Simulation summary

At the r2SCAN level, an In substitutional on Sn (In_Sn) in Cu1 Pd2 Sn1 (P4/mmm) (1 in every 8 substituted) shows a substitution energy of -0.35 eV.
According to LDA, Zr substituting for Ti (14-fold site) in Ti6Ga2C (P-62m) (1 in 18) (remark: doubtful: it includes the strain energy of another functional's geometry) has a substitution energy of 0.59 eV.
At the r2SCAN level, Li substituting for Ag in α-AgGaO2 (R-3m) (1 in 7) shows a substitution energy of -1.98 eV.
According to r2SCAN+SOC, P substituting for S (next to 3 In and 1 Rh) in RhIn2S4 (Imma) (1 in 16) (remark: doubtful: it includes the strain energy of another functional's geometry) has a substitution energy of 0.94 eV.
According to PET-OMat-S (machine-learned potential), a Mn substitutional on Cu (Mn_Cu) in Bi1 Cu4 Mg1 (F-43m) (1 in every 16 substituted) has a substitution energy of 0.64 eV.
According to HSE06, a Pd substitutional on Co (Pd_Co) in A15 V3Co (1 in every 8 substituted) has a substitution energy of -0.33 eV.
At the r2SCAN+D3(BJ) level, an Al substitutional on In (Al_In) in CuAu-type CuInS2 (1 in every 8 substituted) shows a substitution energy of -1.23 eV.
According to r2SCAN+SOC, a Ta substitutional on Ca (Ta_Ca) (next to 6 Ge) in Ca1 Ge1 In1 (P63/mmc) (1 in every 12 substituted) (remark: doubtful: it includes the strain energy of another functional's geometry) has a substitution energy of 3.90 eV.
At the r2SCAN level, a Fe substitutional on Co (Fe_Co) (site 1 of 2) in Al2 Co2 Ir1 Rh1 Ti2 (P-4m2) (1 in every 8 substituted) shows a substitution energy of 0.56 eV.
According to rev-vdW-DF2, a substitutional Si dopant (Si_Rh) in face-centered cubic Rh (1 in every 27 substituted) (remark: doubtful: it includes the strain energy of another functional's geometry) has a substitution energy of -1.06 eV.
According to PBEsol, a Cr substitutional on Fe (Cr_Fe) (next to 8 Fe) in Fe9 Mn7 (Pm-3m) (1 in every 18 substituted) has a substitution energy of -0.02 eV.
At the HSE06 level, a Pt substitutional on Ge (Pt_Ge) in Ge1 Mn3 (Pm-3m) (1 in every 8 substituted) (remark: doubtful: it includes the strain energy of another functional's geometry) shows a substitution energy of -0.09 eV.
At the SCAN+rVV10 level, a Cd substitutional on In (Cd_In) (site 6 of 6) in As1 In6 P2 Sb3 (Pmm2) (1 in every 12 substituted) (remark: doubtful: it includes the strain energy of another functional's geometry) shows a substitution energy of 0.56 eV.
At the r2SCAN level, Ge substituting for Al in LaGaAl (P63/mmc) (1 in 8) shows a substitution energy of -0.67 eV.
According to PET-OMat-S (machine-learned potential), Mn substituting for Fe in RbFeS2 (Immm) (1 in 8) has a substitution energy of -0.57 eV.
According to MACE-MPA-0 (machine-learned potential), a Ce substitutional on Sc (Ce_Sc) in wolframite-type ScNbO4 (1 in every 4 substituted) has a substitution energy of 0.25 eV.